[HSE06 on r2SCAN geometries] amorphous InGaZnO₄ with a low mass density of 5.24 g cm⁻³, O atom (bonded to 2 In, 1 Ga and 1 Zn at 1.86 to 2.41 Å), quenched sample no. 7, free of defects (remark: such values missed their lab check; a learned potential made the glass): C_Q(¹⁷O) = 3.14 MHz
[LAK on r2SCAN geometries] amorphous InGaZnO_x (In/Ga/Zn molar ratio 2/1/1), O atom (bonded to 2 In and 1 Ga at 1.91 to 2.23 Å), quenched sample no. 1, free of defects (remark: such values missed their lab check; a learned potential made the glass): C_Q(¹⁷O) = 3.83 MHz
[r²SCAN] amorphous InGaZnO_x (In/Ga/Zn molar ratio 2/2/1), O atom (bonded to 1 In, 1 Ga and 1 Zn; 2.74 Å from the defect) at interstitial H (charge +1; as a hydroxyl; nearest metals Ga at 2.3 Å, Ga at 2.5 Å, Zn at 2.6 Å, In at 2.7 Å and Zn at 3.2 Å) (remark: such values missed their lab check; a learned potential made the glass): C_Q(¹⁷O) = 5.43 MHz, EFG asymmetry parameter η = 0.65
[LAK on r2SCAN geometries] amorphous InGaZnO_x (In/Ga/Zn molar ratio 3/2/1), O atom (bonded to 2 In and 1 Ga; 2.87 Å from the defect) at an O vacancy holding two H (charge 0; as two H on metals; the missing O was bonded to 2 In, 1 Ga and 1 Zn; nearest metals Zn at 1.9 Å, Ga at 2.1 Å, In at 2.5 Å, In at 3.1 Å and In at 3.6 Å) (remark: such values missed their lab check; a learned potential made the glass): C_Q(¹⁷O) = 4.85 MHz
[LAK on r2SCAN geometries] amorphous InGaZnO_x (In/Ga/Zn molar ratio 1/3/2), O atom (bonded to 1 In and 3 Zn; to 1 In and 2 Ga without the defect; 3.92 Å from the defect) at interstitial H (charge -1; as a hydroxyl; nearest metals Zn at 2.3 Å, Ga at 2.4 Å, Ga at 2.4 Å, In at 2.8 Å and In at 3.2 Å) (remark: such values missed their lab check; a learned potential made the glass; metals trap two of the electrons, and in HSE06 such forms are almost never as stable as charge +1; includes a lasting rearrangement of the glass): C_Q(¹⁷O) = -4.14 MHz
[r²SCAN] amorphous InGaZnO_x (In/Ga/Zn molar ratio 10/1/1), O atom (bonded to 3 In and 1 Ga; 3.24 Å from the defect) at interstitial H (charge -1; as H on metal; nearest metals In at 1.8 Å, In at 2.1 Å, In at 2.9 Å, In at 2.9 Å and In at 3.2 Å) (remark: such values missed their lab check; a learned potential made the glass; usually not the lowest form at this charge): C_Q(¹⁷O) = 2.04 MHz, EFG asymmetry parameter η = 0.58
[LAK on r2SCAN geometries] amorphous InGaZnO_x (In/Ga/Zn molar ratio 1/1/2), O atom (bonded to 2 In and 2 Zn; 3.90 Å from the defect) at an O vacancy holding two H (charge +2; as one H on metal and a hydroxyl; the missing O was bonded to 3 In and 1 Zn; nearest metals Zn at 1.9 Å, In at 2.0 Å, In at 2.3 Å, In at 2.9 Å and Zn at 3.7 Å) (remark: such values missed their lab check; a learned potential made the glass; the sign means little, as η is near 1): C_Q(¹⁷O) = -1.84 MHz
[r²SCAN] amorphous In-Zn oxide (In:Zn = 1:1), O atom (bonded to 2 In and 2 Zn; 3.41 Å from the defect) at an O vacancy (charge +2; the missing O was bonded to 1 In and 3 Zn; nearest metals Zn at 2.0 Å, Zn at 2.2 Å, Zn at 2.5 Å, In at 2.6 Å and Zn at 3.4 Å) (remark: such values missed their lab check; a learned potential made the glass): C_Q(¹⁷O) = 2.46 MHz, EFG asymmetry parameter η = 0.65
[r²SCAN] amorphous In-Ga-Zn oxide (In:Ga:Zn = 3:1:1), O atom (bonded to 3 In and 1 Ga; 3.72 Å from the defect) at interstitial H (charge +1; as a hydroxyl; nearest metals In at 2.4 Å, In at 2.8 Å, Zn at 2.8 Å, In at 2.8 Å and In at 2.9 Å) (remark: such values missed their lab check; a learned potential made the glass): C_Q(¹⁷O) = -1.11 MHz, EFG asymmetry parameter η = 0.26
[HSE06 on r2SCAN geometries] amorphous Ga2O3, O atom (bonded to 3 Ga; 3.01 Å from the defect) at interstitial H (charge +1; as a hydroxyl; nearest metals Ga at 2.4 Å, Ga at 2.5 Å, Ga at 2.5 Å, Ga at 2.7 Å and Ga at 2.8 Å) (remark: such values missed their lab check; a learned potential made the glass): C_Q(¹⁷O) = 4.54 MHz
[r²SCAN] amorphous InGaZnO_x (In/Ga/Zn molar ratio 1/3/6), O atom (bonded to 1 Ga and 3 Zn; 2.81 Å from the defect) at interstitial H (charge -1; as a hydroxyl; nearest metals Ga at 2.4 Å, Zn at 2.5 Å, Zn at 2.6 Å, Zn at 2.7 Å and Ga at 2.9 Å) (remark: such values missed their lab check; a learned potential made the glass; metals trap two of the electrons, and in HSE06 such forms are almost never as stable as charge +1; includes a lasting rearrangement of the glass): C_Q(¹⁷O) = 2.00 MHz, EFG asymmetry parameter η = 0.60
[r²SCAN] indium zinc oxide (amorphous, 1 In per 5 Zn), O atom (bonded to 4 Zn; 3.58 Å from the defect) at an O vacancy holding two H (charge +2; as one H on metal and a hydroxyl; the missing O was bonded to 1 In and 3 Zn; nearest metals Zn at 1.9 Å, Zn at 2.2 Å, In at 2.3 Å, Zn at 2.8 Å and Zn at 3.1 Å) (remark: such values missed their lab check; a learned potential made the glass): C_Q(¹⁷O) = -3.04 MHz, EFG asymmetry parameter η = 0.34
[HSE06 on r2SCAN geometries] gallium zinc oxide (amorphous, 2 Ga per 1 Zn), O atom (bonded to 4 Ga; to 2 Ga without the defect; 3.82 Å from the defect) at interstitial H (charge -1; as H on metal; nearest metals Ga at 1.6 Å, Ga at 1.9 Å, Ga at 2.6 Å, Zn at 2.7 Å and Zn at 3.2 Å) (remark: such values missed their lab check; a learned potential made the glass; usually not the lowest form at this charge): C_Q(¹⁷O) = 3.43 MHz
[r²SCAN] gallium zinc oxide (amorphous, 1 Ga per 5 Zn), O atom (bonded to 4 Zn; 2.89 Å from the defect) at interstitial H (charge -1; as H on metal; nearest metals Zn at 1.6 Å, Zn at 2.7 Å, Zn at 2.8 Å, Zn at 3.0 Å and Zn at 3.2 Å) (remark: such values missed their lab check; a learned potential made the glass; usually not the lowest form at this charge; includes a lasting rearrangement of the glass): C_Q(¹⁷O) = 2.75 MHz, EFG asymmetry parameter η = 0.72
[r2SCAN with semicore states] amorphous In-Ga oxide (In:Ga = 1:2), O atom (bonded to 1 In and 2 Ga at 1.85 to 2.23 Å), defect-free, quenched sample 1 (remark: such values missed their lab check; a learned potential made the glass): C_Q(¹⁷O) = -3.87 MHz
[HSE06 on r2SCAN geometries] amorphous InGaZnO_x (In/Ga/Zn molar ratio 1/1/4), O atom (bonded to 1 Ga and 3 Zn; 2.92 Å from the defect) at an O vacancy holding one H (charge -1; as H on metal; the missing O was bonded to 1 Ga and 2 Zn; nearest metals Zn at 1.6 Å, Zn at 1.7 Å, Zn at 2.1 Å, Zn at 2.2 Å and Zn at 3.3 Å) (remark: such values missed their lab check; a learned potential made the glass; it may ionize in a larger cell; metals trap two of the electrons, and in HSE06 such forms are almost never as stable as charge +1; includes a lasting rearrangement of the glass): C_Q(¹⁷O) = -2.68 MHz
[r²SCAN] amorphous InGaZnO_x (In/Ga/Zn molar ratio 4/2/3), O atom (bonded to 2 In, 1 Ga and 1 Zn; 3.15 Å from the defect) at interstitial H (charge -1; as a hydroxyl; nearest metals In at 2.6 Å, In at 2.7 Å, In at 3.0 Å, Zn at 3.0 Å and In at 3.2 Å) (remark: such values missed their lab check; a learned potential made the glass; metals trap two of the electrons, and in HSE06 such forms are almost never as stable as charge +1): C_Q(¹⁷O) = -2.51 MHz, EFG asymmetry parameter η = 0.88
[HSE06 on r2SCAN geometries] amorphous InGaZnO_x (In/Ga/Zn molar ratio 1/2/1), O atom (bonded to 2 In and 1 Ga at 1.82 to 2.10 Å), quenched sample no. 2, free of defects (remark: such values missed their lab check; a learned potential made the glass): C_Q(¹⁷O) = 5.66 MHz
[LAK on r2SCAN geometries] amorphous In-Ga oxide (In:Ga = 3:1), O atom (bonded to 3 In and 1 Ga; 2.73 Å from the defect) at an O vacancy (charge 0; the missing O was bonded to 2 In and 2 Ga; nearest metals Ga at 1.8 Å, In at 1.9 Å, Ga at 2.2 Å, In at 2.7 Å and Ga at 3.3 Å) (remark: such values missed their lab check; a learned potential made the glass; it may ionize in a larger cell): C_Q(¹⁷O) = -1.87 MHz
[LAK on r2SCAN geometries] indium zinc oxide (amorphous, 1 In per 3 Zn), O atom (bonded to 1 In and 3 Zn; 3.86 Å from the defect) at interstitial H (charge +1; as a hydroxyl; nearest metals Zn at 2.5 Å, Zn at 2.5 Å, Zn at 2.5 Å, Zn at 2.6 Å and Zn at 2.7 Å) (remark: such values missed their lab check; a learned potential made the glass): C_Q(¹⁷O) = -1.53 MHz
[LAK on r2SCAN geometries] indium zinc oxide (amorphous, 1 In per 2 Zn), O atom (bonded to 1 In and 3 Zn; 3.74 Å from the defect) at interstitial H (charge -1; as a hydroxyl; nearest metals Zn at 2.5 Å, Zn at 2.5 Å, In at 2.5 Å, Zn at 2.6 Å and Zn at 2.8 Å) (remark: such values missed their lab check; a learned potential made the glass; metals trap two of the electrons, and in HSE06 such forms are almost never as stable as charge +1): C_Q(¹⁷O) = 2.10 MHz
[LAK on r2SCAN geometries] amorphous In-Ga-Zn oxide (In:Ga:Zn = 5:1:3), O atom (bonded to 3 In and 1 Zn at 1.95 to 2.33 Å), defect-free, quenched sample 1 (remark: such values missed their lab check; a learned potential made the glass): C_Q(¹⁷O) = -2.48 MHz
[HSE06 on r2SCAN geometries] amorphous In₂O₃, O atom (bonded to 4 In at 2.17 to 2.38 Å), quenched sample no. 3, free of defects (remark: such values missed their lab check; a learned potential made the glass): C_Q(¹⁷O) = 2.39 MHz
[LAK on r2SCAN geometries] indium gallium oxide (amorphous, 1 In per 1 Ga), O atom (bonded to 2 In and 1 Ga; 3.95 Å from the defect) at an O vacancy holding one H (charge +1; as H on metal; the missing O was bonded to 2 In and 1 Ga; nearest metals In at 1.8 Å, In at 2.0 Å, Ga at 2.8 Å, In at 3.6 Å and Ga at 3.7 Å) (remark: such values missed their lab check; a learned potential made the glass; includes a lasting rearrangement of the glass): C_Q(¹⁷O) = 5.34 MHz
[LAK on r2SCAN geometries] amorphous In-Zn oxide (In:Zn = 5:1), O atom (bonded to 3 In and 1 Zn; 2.90 Å from the defect) at interstitial H (charge -1; as a hydroxyl; nearest metals Zn at 2.4 Å, Zn at 2.5 Å, In at 2.7 Å, In at 2.7 Å and In at 3.5 Å) (remark: such values missed their lab check; a learned potential made the glass; it may ionize in a larger cell; metals trap two of the electrons, and in HSE06 such forms are almost never as stable as charge +1; includes a lasting rearrangement of the glass): C_Q(¹⁷O) = -1.43 MHz